| Formula | Space group | System | Method | Remark | Axial hyperfine parameter b for ¹⁸³W (with A∥ = a + 2b) [MHz] |
|---|---|---|---|---|---|
| monoclinic HfO2 | P21/c | Sr on Hf's site next to W on Hf's site, charge +1, spin 1/2, about C1 symmetry, nucleus: W with 7 O at 1.80 to 2.24 Å, part of the defect, 3.87 Å from the atom with the most spin | r2SCAN on HSE06 geometries | transition-metal guests' couplings missed their lab check; this charge is never the stable one; the isotropic part lacks core polarization; in a test radical the isotropic part was over 25% off the all-electron value | 0.04 |